Computed values

α-cristobalite SiO2(101) with 4.9 single silanols per nm², reaction O-Ta(OEt)4* + H2O → O-Ta(OH)(OEt)3* + EtOH (co-reactant's ligand exchange; following O-H* + Ta(OEt)5 → O-Ta(OEt)4* + EtOH; the grafted Ta is bonded to one O and one OH of the surface), 1.63 nm² cell; r2SCAN+rVV10; E_HOMO − E_vac of the slab before the reaction step -6.57 eV; vacuum-referenced LUMO level of the slab prior to the reaction -1.52 eV; outward dipole change Δμ per cell (TS − initial surface) 0.05 e Å